First-principles data

formula	symmetry	theory	magnitude of C_Q(Cu) [MHz]	highest ν_NQR(Cu) [MHz]
lanthanum iridium copper antimonide (La₂Ir₃CuSb₄)	P4̄m2	DFT-r2SCAN	4.66	2.33